Simulation summary

TiTaSi₃C₅ [Cm, monoclinic], +2% uniaxial strain parallel to [001] / DFT-PBEsol / D(E) averaged from about 0.2 eV below to about 0.2 eV above EF: 0.175 states/eV per atom / E_strained − E_unstrained: 4.606 meV/atom / stress along the uniaxial loading direction (positive for tension): 6.680 GPa
Sn₂CuPd₂Ni₃ [Pm, monoclinic], in the unit cell of Ni₃Au₂CuSn₂ / WC / D(E) averaged from about 0.2 eV below to about 0.2 eV above EF: 0.625 states/eV per atom
Ga4PBi3 [P-43m] / SCAN / D(E) averaged from about 0.2 eV below to about 0.2 eV above EF: 0.081 states/eV per atom
Al₄Co₂Mn [R3̄m, rhombohedral] / DFT-r2SCAN / D(E) averaged from about 0.2 eV below to about 0.2 eV above EF: 0.365 states/eV per atom / degree of spin polarisation around EF: -27.07 % / largest on-site spin moment: 3.264 Bohr magnetons / local orbital moment on the most magnetic species: 0.013 Bohr magnetons
Ta7Co [I4/mmm] / vdW-DF2 / D(E) averaged from about 0.2 eV below to about 0.2 eV above EF: 0.902 states/eV per atom / degree of spin polarisation around EF: -0.89 % / largest on-site spin moment: 0.718 Bohr magnetons
Pt₆TiHg [P4/mmm, tetragonal] / vdW-DF-cx / D(E) averaged from about 0.2 eV below to about 0.2 eV above EF: 0.763 states/eV per atom
Ga₄InAu₂ [C2/m, monoclinic] / optB88-vdW / D(E) averaged from about 0.2 eV below to about 0.2 eV above EF: 0.344 states/eV per atom
AlPd₂Y [P6₃/mmc, hexagonal], ε_biax = +1% in the (0001) plane / DFT-HSE06 / D(E) averaged from about 0.2 eV below to about 0.2 eV above EF: 0.475 states/eV per atom / E_strained − E_unstrained: 2.066 meV/atom / average in-plane stress (σxx + σyy)/2 (tensile > 0): 1.745 GPa
Pt₂Ni₃Co₅ [Amm2, orthorhombic], [010]–[001] shear strain: +6.75% / HSEsol / D(E) averaged from about 0.2 eV below to about 0.2 eV above EF: 0.292 states/eV per atom / degree of spin polarisation around EF: -29.19 % / largest on-site spin moment: 2.243 Bohr magnetons
Co₅RuW₂ [Amm2, orthorhombic] / DFT (LDA) / D(E) averaged from about 0.2 eV below to about 0.2 eV above EF: 0.899 states/eV per atom
BaTiH4 [R-3m] / DFT-HSE06 / D(E) averaged from about 0.2 eV below to about 0.2 eV above EF: 0.288 states/eV per atom / isotropic shear modulus μ (Hill approximation): 33.26 GPa / E_VRH: 84.35 GPa / elastic stiffness c11: 80.86 GPa / elastic stiffness c12: 32.91 GPa / elastic stiffness c13: 46.83 GPa
Zn₂PtGe [P6₃/mmc, hexagonal] / r2SCAN+rVV10 (remark: doubtful: the k-mesh, or the interpolation on it, may be too coarse) / D(E) averaged from about 0.2 eV below to about 0.2 eV above EF: 0.168 states/eV per atom
A-type Ce₂O₃, under biaxial strain of -4.5% in the (112̄0) plane, other dimensions fixed / DFT-PBEsol (remark: doubtful) / D(E) averaged from about 0.2 eV below to about 0.2 eV above EF: 1.471 states/eV per atom
CmPt₂ [Fd3̄m, cubic], under 6 GPa / WC / D(E) averaged from about 0.2 eV below to about 0.2 eV above EF: 0.496 states/eV per atom / degree of spin polarisation around EF: -9.29 % / largest on-site spin moment: 6.627 Bohr magnetons
Al₅Rh₂Mo [Cm, monoclinic] / DFT-r2SCAN / D(E) averaged from about 0.2 eV below to about 0.2 eV above EF: 0.392 states/eV per atom
Ta2MoS4Se2 [P-6m2], +3% biaxial strain in the (0001) plane, other dimensions held / TM / D(E) averaged from about 0.2 eV below to about 0.2 eV above EF: 0.609 states/eV per atom
Ti₂NiGe₂ [C2/m, monoclinic] / AM05 / D(E) averaged from about 0.2 eV below to about 0.2 eV above EF: 0.677 states/eV per atom
Pd₇Nb [Fm3̄m, cubic], under 3 GPa / LAK / D(E) averaged from about 0.2 eV below to about 0.2 eV above EF: 0.732 states/eV per atom
InAl3Se2Te4 [Imm2] / DFT-HSE06 / D(E) averaged from about 0.2 eV below to about 0.2 eV above EF: 0.326 states/eV per atom
HfTi4N5 [Immm], +1% uniaxial strain along [010], other dimensions held / DFT-PBEsol / D(E) averaged from about 0.2 eV below to about 0.2 eV above EF: 0.398 states/eV per atom / E_strained − E_unstrained: 1.868 meV/atom / stress along the uniaxial loading direction (positive for tension): 5.984 GPa
Nb₂TiSi₃Ge₃ [C2, monoclinic] / DFT-PBEsol / D(E) averaged from about 0.2 eV below to about 0.2 eV above EF: 0.269 states/eV per atom
PdRu₃Sc₄ [Cmmm, orthorhombic] / rSCAN / D(E) averaged from about 0.2 eV below to about 0.2 eV above EF: 0.484 states/eV per atom
In₃AgIr₂Y₃ [P6̄2m, hexagonal], under 2 GPa / optB88-vdW / D(E) averaged from about 0.2 eV below to about 0.2 eV above EF: 0.659 states/eV per atom
Mn3Co [Immm] / DFT-r2SCAN / D(E) averaged from about 0.2 eV below to about 0.2 eV above EF: 0.688 states/eV per atom / average Fermi velocity: 3.257 10⁵ m/s / degree of spin polarisation around EF: -34.15 % / largest on-site spin moment: 3.710 Bohr magnetons